At the r2SCAN+rVV10 level, Ba3SbAs (P21/c) shows an energy separation between the two highest valence bands of 0.00 eV.